DFT results

Q: What does PET-OMat-S (machine-learned potential) give for the NiAs-type CrSb(112̄0) surface (P6₃/mmc, #194) (8.0-Å-thick slab)?
A: The E_surf is 1.00 J/m².

Task: estimate the SevenNet-l3i5 (machine-learned potential) result for the Ga₂AlP₂As(112̄0) surface (P3m1, #156) (9.8-Å-thick slab).
Answer: E_surf 0.70 J/m²

Task: estimate the PBE result for the hcp Ag(0001) surface (9.7-Å-thick slab).
Answer: E_surf 0.72 J/m²
In experiments on Ag (Fm-3m), the mean surface energy is 1.12 J/m² (at the melting point).

Q: What does PBE give for the WGeSi(001) surface (Cmcm, #63) (9.3-Å-thick slab)?
A: The E_surf is 1.87 J/m².